Within hybrid DFT (HSE06), AlBN2 in Pmc21 (+0.5% biaxial strain in the (001) plane) is found to have a computed band gap of 5.5 eV.